Simulation summary

With r²SCAN, we obtain for Y3BiO6 [Ia-3] a static dielectric constant κ of 22.6.